Cu6SnWS8 [F-43m]; r2SCAN; highest mode slope: -0.3 cm-1/GPa; highest mode Gruneisen parameter: -0.04; least Gruneisen parameter of modes from 50 cm-1: -1.5; bulk modulus: 63 GPa
CoPt8 [I4/mmm]; r2SCAN; highest mode slope: 1.9 cm-1/GPa; highest mode Gruneisen parameter: 2.58; least Gruneisen parameter of modes from 50 cm-1: 2.3; bulk modulus: 259 GPa
CuInSiS4 [No. 82]; r2SCAN; highest mode slope: 6.4 cm-1/GPa; highest mode Gruneisen parameter: 0.57; least Gruneisen parameter of modes from 50 cm-1: 0.0; bulk modulus: 47 GPa
Ni7Si [Fm-3m]; r2SCAN; highest mode slope: 3.1 cm-1/GPa; highest mode Gruneisen parameter: 2.07; least Gruneisen parameter of modes from 50 cm-1: 1.38; bulk modulus: 223 GPa
CrVMo2O6 [No. 146]; r2SCAN+U; highest mode slope: 4.1 cm-1/GPa; highest mode Gruneisen parameter: 1.32; least Gruneisen parameter of modes from 50 cm-1: 0.2; bulk modulus: 209 GPa
monoclinic ferric arsenate; r2SCAN+U; highest mode slope: 3.9 cm-1/GPa; highest mode Gruneisen parameter: 0.32; least Gruneisen parameter of modes from 50 cm-1: -2.4; bulk modulus: 78 GPa
YbCoGa5 [No. 123]; r2SCAN; highest mode slope: 5.3 cm-1/GPa; highest mode Gruneisen parameter: 1.92; least Gruneisen parameter of modes from 50 cm-1: 1.11; bulk modulus: 92 GPa
HfFe2Si2 [No. 57]; r2SCAN; highest mode slope: 4.1 cm-1/GPa; highest mode Gruneisen parameter: 1.40; least Gruneisen parameter of modes from 50 cm-1: 0.94; bulk modulus: 171 GPa
strontium metavanadate (SrV2O6) [No. 15]; r2SCAN; highest mode slope: 4.8 cm-1/GPa; highest mode Gruneisen parameter: 0.13; bulk modulus: 28 GPa
Zr2CN [No. 123]; r2SCAN; highest mode slope: 3.3 cm-1/GPa; highest mode Gruneisen parameter: 1.59; least Gruneisen parameter of modes from 50 cm-1: 1.44; bulk modulus: 248 GPa
TmRh3C [No. 221]; r2SCAN; highest mode slope: 7.3 cm-1/GPa; highest mode Gruneisen parameter: 4.70; least Gruneisen parameter of modes from 50 cm-1: 0.9; bulk modulus: 221 GPa
Ti6Ga2O [No. 225]; r2SCAN; highest mode slope: 6.7 cm-1/GPa; highest mode Gruneisen parameter: 1.97; least Gruneisen parameter of modes from 50 cm-1: 0.8; bulk modulus: 146 GPa
Ge3(PO4)F3 [No. 1]; r2SCAN; highest mode slope: -2.4 cm-1/GPa; highest mode Gruneisen parameter: -0.02; bulk modulus: 11 GPa
columbite-type MgV2O6 [Pbcn]; r2SCAN; highest mode slope: 3.9 cm-1/GPa; highest mode Gruneisen parameter: 0.60; least Gruneisen parameter of modes from 50 cm-1: 0.15; bulk modulus: 149 GPa
Be2SnGeAs4 [No. 82]; r2SCAN; highest mode slope: 13.0 cm-1/GPa; highest mode Gruneisen parameter: 1.73; least Gruneisen parameter of modes from 50 cm-1: -0.7; bulk modulus: 72 GPa
rutile titanium dioxide [No. 136]; r2SCAN; highest mode slope: 5.3 cm-1/GPa; highest mode Gruneisen parameter: 1.50; least Gruneisen parameter of modes from 50 cm-1: -5.0; bulk modulus: 230 GPa [experiment: bulk modulus 216 GPa (rutile, isothermal)]